DFT results

Pb3SeTe2 [P4/nmm], (110) surface, 9.6 Å film by PBEsol (remark: doubtful: the k-mesh, or the interpolation on it, may be too coarse) -> surface energy 0.2 J/m2
Mn5Fe2 [C2/c, No. 15] by PBEsol -> volume 10 Å³/atom
ZrNbCN [Pmm2] by MS1 -> density of states within about 0.4 eV of the Fermi level 0.317 states/eV per atom
Cd4Zn2S5Se [P3m1, No. 156], neutral Cd vacancy (site 2 of 4), supercell size: 36 atoms by PBEsol -> theoretical widest gap near the Fermi level 0.819 eV, theoretical gap between filled and empty levels 0.000 eV